DFT results

compound & symmetry & system & theory & remark & top optical phonon [cm-1] \\
\hline
α-tin monoxide & - & under biaxial strain of +1.5% in the (001) plane & optB88-vdW & doubtful: the pseudopotential, basis or grid may have caused an error; without LO-TO splitting & 533 \\
CdCl$_2$ (cadmium chloride) & P$\bar{3}$m1, No. 164 & - & r2SCAN+D3(BJ) & without LO-TO splitting & 231 \\